compound; space group; theory; electron density of states mass [m_e]; effective density of conduction states at 300 K [per cm³]; distance to the next conduction band [eV]; hole mass [m_e]; hole density of states mass [m_e]; effective density of valence states at 300 K [per cm³]
KYSiS₄; No. 4; DFT-r2SCAN; 2.4; 9.6e+19; 0.35; 2.0; 3.6; 1.7e+20
RbTl₂ScF₆; No. 14; DFT-r2SCAN; 0.67; 1.4e+19; 0.00; 12; 12; 1.1e+21